{"compound": "Al₄Y₃", "space_group": "Cmcm", "method": "r2SCAN", "electrons per atom (filled shells, Y 4d)": 2.0, "band centre from the Fermi level (filled shells, Y 4d) [eV]": -1.46, "electrons per atom (filled shells, Al 3p)": 2.4, "band centre from the Fermi level (filled shells, Al 3p) [eV]": -2.31}
{"compound": "AlCs₃S₃", "space_group": "P2₁/c", "method": "r2SCAN+rVV10", "electrons per atom (filled shells, Cs 5p)": 5.9, "band centre from the valence band top (filled shells, Cs 5p) [eV]": -8.01, "electrons per atom (filled shells, Al 3p)": 1.7, "electrons per atom (filled shells, S 3p)": 5.1, "band centre from the valence band top (filled shells, S 3p) [eV]": -1.17}
{"compound": "Nb3AuZn", "space_group": "P213", "method": "r2SCAN", "electrons per atom (filled shells, Nb 4d)": 4.4, "band centre from the Fermi level (filled shells, Nb 4d) [eV]": -1.86, "electrons per atom (filled shells, Au 5d)": 9.5, "band centre from the Fermi level (filled shells, Au 5d) [eV]": -5.70, "electrons per atom (filled shells, Zn 3d)": 9.9, "band centre from the Fermi level (filled shells, Zn 3d) [eV]": -7.51}
{"compound": "Sr5Sn2Te2", "space_group": "Cmce", "method": "r2SCAN+rVV10", "electrons per atom (filled shells, Te 5p)": 5.4, "band centre from the valence band top (filled shells, Te 5p) [eV]": -2.95}
{"compound": "Ti2RuPd", "space_group": "P4/mmm", "method": "r2SCAN", "electrons per atom (filled shells, Ti 3d)": 2.8, "band centre from the Fermi level (filled shells, Ti 3d) [eV]": -2.58, "electrons per atom (filled shells, Ru 4d)": 7.4, "band centre from the Fermi level (filled shells, Ru 4d) [eV]": -3.28, "electrons per atom (filled shells, Pd 4d)": 9.2, "band centre from the Fermi level (filled shells, Pd 4d) [eV]": -4.07}
{"compound": "Ta₂MgN₄", "space_group": "Cmcm", "method": "r2SCAN", "electrons per atom (filled shells, Ta 5d)": 2.7, "band centre from the valence band top (filled shells, Ta 5d) [eV]": -4.06, "electrons per atom (filled shells, N 2p)": 4.3, "band centre from the valence band top (filled shells, N 2p) [eV]": -3.06}
{"compound": "HfTi2Ni2Pd2As4", "space_group": "Pm", "method": "r2SCAN", "electrons per atom (filled shells, Hf 5d)": 3.2, "band centre from the Fermi level (filled shells, Hf 5d) [eV]": -3.37, "electrons per atom (filled shells, Ti 3d)": 2.9, "band centre from the Fermi level (filled shells, Ti 3d) [eV]": -2.29, "electrons per atom (filled shells, Ni 3d)": 8.9, "band centre from the Fermi level (filled shells, Ni 3d) [eV]": -2.42}
{"compound": "Rb3CuCd2Cl9", "space_group": "C2/m", "method": "r2SCAN+U+rVV10", "electrons per atom (filled shells, Rb 4p)": 6.0, "band centre from the valence band top (filled shells, Rb 4p) [eV]": -8.88, "electrons per atom (filled shells, Cu 3d)": 9.3, "band centre from the valence band top (filled shells, Cu 3d) [eV]": -3.44, "electrons per atom (filled shells, Cd 4d)": 10, "band centre from the valence band top (filled shells, Cd 4d) [eV]": -7.06}
{"compound": "NaInCr2O8·2H2O", "space_group": "C2/m", "method": "r2SCAN", "electrons per atom (filled shells, In 5s)": 0.5, "band centre from the valence band top (filled shells, In 5s) [eV]": -5.84, "electrons per atom (filled shells, In 5p)": 0.7, "band centre from the valence band top (filled shells, In 5p) [eV]": -3.93, "electrons per atom (filled shells, Cr 3d)": 3.9, "band centre from the valence band top (filled shells, Cr 3d) [eV]": -3.51}
{"compound": "MnSb₂O₆ (manganese antimonate)", "space_group": "P3̄1m", "method": "r2SCAN+U", "electrons per atom (filled shells, Mn 3d)": 5.1, "band centre from the valence band top (filled shells, Mn 3d) [eV]": -1.78, "electrons per atom (filled shells, Sb 5s)": 0.7, "band centre from the valence band top (filled shells, Sb 5s) [eV]": -8.60, "electrons per atom (filled shells, Sb 5p)": 1.1, "band centre from the valence band top (filled shells, Sb 5p) [eV]": -5.21}
{"compound": "PaAc₃K₃S₈", "space_group": "R3̄m", "method": "r2SCAN+rVV10", "electrons per atom (filled shells, K 3p)": 6.0, "band centre from the valence band top (filled shells, K 3p) [eV]": -14.66, "electrons per atom (filled shells, Ac 6d)": 1.7, "electrons per atom (filled shells, Ac 5f)": 0.4, "band centre from the valence band top (filled shells, Ac 5f) [eV]": -3.04, "electrons per atom (filled shells, Pa 6d)": 2.4}
{"compound": "Ti2CuAl", "space_group": "P4/mmm", "method": "r2SCAN", "electrons per atom (filled shells, Ti 3d)": 3.0, "band centre from the Fermi level (filled shells, Ti 3d) [eV]": -1.61, "electrons per atom (filled shells, Cu 3d)": 9.6, "band centre from the Fermi level (filled shells, Cu 3d) [eV]": -3.34, "electrons per atom (filled shells, Al 3p)": 2.6, "band centre from the Fermi level (filled shells, Al 3p) [eV]": -2.77}
{"compound": "C10H22N2O4Zn", "space_group": "C2/c", "method": "r2SCAN+rVV10", "electrons per atom (filled shells, N 2p)": 3.4, "band centre from the valence band top (filled shells, N 2p) [eV]": -4.39, "electrons per atom (filled shells, H 1s)": 0.7, "band centre from the valence band top (filled shells, H 1s) [eV]": -4.89, "electrons per atom (filled shells, Zn 3d)": 10, "band centre from the valence band top (filled shells, Zn 3d) [eV]": -4.24}
{"compound": "ReV₂", "space_group": "I4/mmm", "method": "r2SCAN", "electrons per atom (filled shells, V 3d)": 3.9, "band centre from the Fermi level (filled shells, V 3d) [eV]": -1.80, "electrons per atom (filled shells, Re 5d)": 6.0, "band centre from the Fermi level (filled shells, Re 5d) [eV]": -2.80}
{"compound": "Pr₂Ce₃LaN₆", "space_group": "C2/m", "method": "r2SCAN", "electrons per atom (filled shells, La 5d)": 1.5, "band centre from the Fermi level (filled shells, La 5d) [eV]": -2.51, "electrons per atom (filled shells, La 4f)": 0.2, "band centre from the Fermi level (filled shells, La 4f) [eV]": -2.35, "electrons per atom (filled shells, Ce 5d)": 1.6, "band centre from the Fermi level (filled shells, Ce 5d) [eV]": -2.81}
{"compound": "SrCu4P3", "space_group": "P4/mmm", "method": "r2SCAN", "electrons per atom (filled shells, Cu 3d)": 9.7, "band centre from the Fermi level (filled shells, Cu 3d) [eV]": -3.39, "electrons per atom (filled shells, P 3p)": 4.2, "band centre from the Fermi level (filled shells, P 3p) [eV]": -4.34}
{"compound": "Bi₂BrF₅", "space_group": "Immm", "method": "r2SCAN", "electrons per atom (filled shells, F 2p)": 5.6, "band centre from the valence band top (filled shells, F 2p) [eV]": -3.30}
{"compound": "Tl2SiF6", "space_group": "Fm-3m", "method": "r2SCAN", "electrons per atom (filled shells, F 2p)": 5.6, "band centre from the valence band top (filled shells, F 2p) [eV]": -2.96}
{"compound": "Ga₃In₆Ba₂", "space_group": "P6̄2m", "method": "r2SCAN", "electrons per atom (filled shells, Ga 4s)": 1.2, "band centre from the Fermi level (filled shells, Ga 4s) [eV]": -6.58, "electrons per atom (filled shells, Ga 4p)": 2.4, "band centre from the Fermi level (filled shells, Ga 4p) [eV]": -3.07}
{"compound": "PrNaTe₂", "space_group": "Fd3̄m", "method": "r2SCAN+rVV10", "electrons per atom (filled shells, Pr 5d)": 1.9, "electrons per atom (filled shells, Te 5s)": 1.7, "band centre from the valence band top (filled shells, Te 5s) [eV]": -10.01, "electrons per atom (filled shells, Te 5p)": 4.8, "band centre from the valence band top (filled shells, Te 5p) [eV]": -1.58}
{"compound": "PtY₆Se₄", "space_group": "Cmcm", "method": "r2SCAN", "electrons per atom (filled shells, Y 4d)": 2.1, "band centre from the Fermi level (filled shells, Y 4d) [eV]": -2.98, "electrons per atom (filled shells, Pt 5d)": 8.9, "band centre from the Fermi level (filled shells, Pt 5d) [eV]": -3.45, "electrons per atom (filled shells, Se 4p)": 4.6, "band centre from the Fermi level (filled shells, Se 4p) [eV]": -5.04}
{"compound": "InNi₂U₂", "space_group": "P4/mbm", "method": "r2SCAN", "electrons per atom (filled shells, In 5s)": 1.0, "band centre from the Fermi level (filled shells, In 5s) [eV]": -5.77, "electrons per atom (filled shells, In 5p)": 1.9, "band centre from the Fermi level (filled shells, In 5p) [eV]": -2.29}
{"compound": "NbSr₃LiO₆", "space_group": "R3̄c", "method": "r2SCAN", "electrons per atom (filled shells, Nb 4d)": 2.6, "band centre from the valence band top (filled shells, Nb 4d) [eV]": -3.15, "electrons per atom (filled shells, O 2p)": 5.2, "band centre from the valence band top (filled shells, O 2p) [eV]": -1.50}
{"compound": "PdIrMg₂", "space_group": "Fm3̄m", "method": "r2SCAN", "electrons per atom (filled shells, Ir 5d)": 8.7, "band centre from the Fermi level (filled shells, Ir 5d) [eV]": -1.87, "electrons per atom (filled shells, Pd 4d)": 9.6, "band centre from the Fermi level (filled shells, Pd 4d) [eV]": -3.06}
{"compound": "Sn₃AgTi₅", "space_group": "P6₃/mcm", "method": "r2SCAN", "electrons per atom (filled shells, Ti 3d)": 3.0, "band centre from the Fermi level (filled shells, Ti 3d) [eV]": -1.40, "electrons per atom (filled shells, Ag 4d)": 9.7, "band centre from the Fermi level (filled shells, Ag 4d) [eV]": -5.41, "electrons per atom (filled shells, Sn 5s)": 1.4, "band centre from the Fermi level (filled shells, Sn 5s) [eV]": -7.98}
{"compound": "lukkulaisvaaraite (Pd₁₄Ag₂Te₉)", "method": "r2SCAN", "electrons per atom (filled shells, Ag 4d)": 9.9, "band centre from the Fermi level (filled shells, Ag 4d) [eV]": -4.36, "electrons per atom (filled shells, Pd 4d)": 9.3, "band centre from the Fermi level (filled shells, Pd 4d) [eV]": -2.87, "electrons per atom (filled shells, Te 5s)": 1.8, "band centre from the Fermi level (filled shells, Te 5s) [eV]": -12.20}
{"compound": "NbBaTlS₄", "space_group": "Pnma", "method": "r2SCAN+rVV10", "electrons per atom (filled shells, Tl 6s)": 1.9, "band centre from the valence band top (filled shells, Tl 6s) [eV]": -3.90, "electrons per atom (filled shells, Tl 6p)": 0.8, "electrons per atom (filled shells, Ba 5p)": 6.0, "band centre from the valence band top (filled shells, Ba 5p) [eV]": -11.97, "electrons per atom (filled shells, Nb 4d)": 3.9}
{"compound": "VTa₂Sb", "space_group": "Ama2", "method": "r2SCAN", "electrons per atom (filled shells, Ta 5d)": 4.2, "band centre from the Fermi level (filled shells, Ta 5d) [eV]": -2.17, "electrons per atom (filled shells, V 3d)": 4.0, "band centre from the Fermi level (filled shells, V 3d) [eV]": -1.39, "electrons per atom (filled shells, Sb 5s)": 1.4, "band centre from the Fermi level (filled shells, Sb 5s) [eV]": -11.05}
{"compound": "CaPd5Sn", "space_group": "P4/mmm", "method": "r2SCAN", "electrons per atom (filled shells, Pd 4d)": 9.5, "band centre from the Fermi level (filled shells, Pd 4d) [eV]": -2.42, "electrons per atom (filled shells, Sn 5s)": 1.3, "band centre from the Fermi level (filled shells, Sn 5s) [eV]": -8.02, "electrons per atom (filled shells, Sn 5p)": 2.6, "band centre from the Fermi level (filled shells, Sn 5p) [eV]": -3.33}
{"compound": "CaNiSn", "space_group": "Pnma", "method": "r2SCAN", "electrons per atom (filled shells, Ni 3d)": 9.0, "band centre from the Fermi level (filled shells, Ni 3d) [eV]": -1.52, "electrons per atom (filled shells, Sn 5s)": 1.6, "band centre from the Fermi level (filled shells, Sn 5s) [eV]": -7.57, "electrons per atom (filled shells, Sn 5p)": 3.5, "band centre from the Fermi level (filled shells, Sn 5p) [eV]": -2.50}
{"compound": "YbBr₂ (ytterbium(II) bromide)", "space_group": "Pbca", "method": "r2SCAN+rVV10", "electrons per atom (filled shells, Yb 5d)": 1.0, "band centre from the valence band top (filled shells, Yb 5d) [eV]": -5.69, "electrons per atom (filled shells, Yb 4f)": 14, "band centre from the valence band top (filled shells, Yb 4f) [eV]": -0.07, "electrons per atom (filled shells, Br 4p)": 5.3, "band centre from the valence band top (filled shells, Br 4p) [eV]": -5.35}
{"compound": "In₂KRbTe₄", "space_group": "I422", "method": "r2SCAN+rVV10", "electrons per atom (filled shells, In 5p)": 1.7, "electrons per atom (filled shells, Te 5s)": 1.7, "band centre from the valence band top (filled shells, Te 5s) [eV]": -10.18, "electrons per atom (filled shells, Te 5p)": 4.6, "band centre from the valence band top (filled shells, Te 5p) [eV]": -1.49}